{"compound": "wurtzite aluminum nitride", "space_group": "P63mc, No. 186", "system": "B–Zr complex (B(Al)–Zr(Al)), charge 0, spin 1/2, about C1 symmetry, nucleus: Al with 4 N at 1.85 to 1.90 Å, 3.25 Å from the atom with the most spin", "method": "PBEsol on HSE06 geometries", "remark": "the isotropic part lacks core polarization", "²⁷Al Fermi contact coupling A_iso [MHz]": 37.9, "b(²⁷Al) = (A_∥ − A_iso)/2 [MHz]": 1.78}
{"compound": "corundum (alumina)", "system": "Mg–Mg complex (Mg(Al)–Mg(Al)), charge -1, spin 1/2, about C1 symmetry, nucleus: Al with 6 O at 1.83 to 1.95 Å, 1.95 Å from the atom with the most spin", "method": "r2SCAN on HSE06 geometries", "remark": "the isotropic part lacks core polarization", "²⁷Al Fermi contact coupling A_iso [MHz]": -12.5, "b(²⁷Al) = (A_∥ − A_iso)/2 [MHz]": 0.66}